V_Pd× in cubic YPd intermetallic (Pm-3m) was studied in r2SCAN with the RPA's correction, where its palladium vacancy energy E_vac with the random-phase approximation (RPA) correction equals 2.03 eV. Within r2SCAN with the RPA's correction, V_Pd× in hexagonal BaPd₃Al₂ intermetallic (P6/mmm) is found to have a palladium vacancy energy E_vac with the random-phase approximation (RPA) correction of 2.13 eV. Within r2SCAN with the RPA's correction, V_Pd× in cubic ScPd₂Cd intermetallic (Fm-3m) is found to have a palladium vacancy energy E_vac with the random-phase approximation (RPA) correction of 1.69 eV. V_Pd× in hexagonal SrPd₅ intermetallic (P6/mmm) was studied in r2SCAN with the RPA's correction, where its palladium vacancy energy E_vac with the random-phase approximation (RPA) correction equals 1.01 eV. V_Pd× in Heusler ScPd₂Al was studied in r2SCAN with the RPA's correction, where its palladium vacancy energy E_vac with the random-phase approximation (RPA) correction equals 1.69 eV. A neutral Pd vacancy in LaPd3Al2 (P6/mmm) was studied in r2SCAN with the RPA's correction, where its palladium vacancy energy E_vac with the random-phase approximation (RPA) correction equals 2.33 eV.